Calculations on neutral Nb_{i} in LaYNb2O8 in C2 (24-atom supercell) with PBE yield a max. displacement of host atoms of 0.276 Å.
With PBEsol, we obtain for neutral Zr_{i} in Zr3CN in R32 (30-atom supercell) a max. displacement of host atoms of 1.141 Å.
Calculations on neutral H_{i} in InGa3Al2N6 in P3m1 (36-atom supercell) with PBE yield a max. displacement of host atoms of 0.278 Å.
Calculations on neutral Zn_{i} in MgCdZn4O6 in Pmm2 (24-atom supercell) with PBEsol yield a max. displacement of host atoms of 1.018 Å.
With PBE, we obtain for a neutral Ru vacancy (site 1 of 2) in Ru4Ge3C in R3 (32-atom cell) a max. displacement of host atoms of 0.328 Å.
Calculations on neutral O_{i} in GeSi3O8 in Cmmm (24-atom supercell) with PBE yield a max. displacement of host atoms of 0.692 Å.
With PBEsol, we obtain for a neutral O interstitial in chalcopyrite CuAlS2 in I-42d (32-atom cell) a max. displacement of host atoms of 0.580 Å.
With PBE, we obtain for neutral V_{H} (4-fold site) in LaScH4 in R-3m (24-atom supercell) a max. displacement of host atoms of 0.055 Å.